* lattice diffusion of Si in Ru: RPBE (remark: the same calculation in r2SCAN missed its lab check) activation energy for migration of the Si–vacancy pair on Ru sites 1.64 eV